First-principles data

| Crystal | Case | Functional | ⟨d⟩ of the stretching bonds [Å] |
|---|---|---|---|
| silicon (111) surface terminated with one CH3 group per outermost atom | band of the symmetric C-H stretch of CH3 bonded to Si (9 modes per cell), 1.2 nm² supercell | DFT (PBEsol) | 1.103 |